First-principles data

| Crystal | System | Method | net unpaired spin on all hafnium atoms combined [electrons] | net unpaired spin on all oxygen atoms combined [electrons] | net unpaired spin on all osmium atoms combined [electrons] |
|---|---|---|---|---|---|
| baddeleyite-type HfO₂ | Os substitutional on Hf (Os_Hf), Q = 0, S = 1, ~C1 | PBEsol on HSE06 geometries | 0.05 | 0.55 | 1.40 |